Simulation summary

zinc-blende ZnTe, Sn_Te center, charge -2
functional: DFT-PBEsol
Sn–Zn distance to the 4 nearest Zn neighbors: 2.50 Å
radial force constant k_r between Sn and each of its 4 nearest Zn neighbours: 7.1 eV/Å²